According to HSE06 hybrid DFT, tetragonal AgAt2Fr (space group P4/nmm, tetragonal) has a calculated minimum direct energy gap of 2.33 eV.